Calculated properties

1. AlSb, Fe-on-Al substitution, neutral defect with 5 unpaired electrons, concentration 1 × 10²⁰ cm⁻³: r2SCAN + T-matrix and Boltzmann transport (remark: this method missed its lab check; leaves out scattering by the defect's spin or reorientation) mean phonon-defect scattering rate τ⁻¹ at a frequency of 0.5 THz 0.037 ns⁻¹, mean phonon-defect scattering rate τ⁻¹ at a frequency of 1 THz 0.73 ns⁻¹, mean phonon-defect scattering rate τ⁻¹ at a frequency of 1.5 THz 7.8 ns⁻¹, mean phonon-defect scattering rate τ⁻¹ at a frequency of 2 THz 25 ns⁻¹, mean phonon-defect scattering rate τ⁻¹ at a frequency of 3 THz 32 ns⁻¹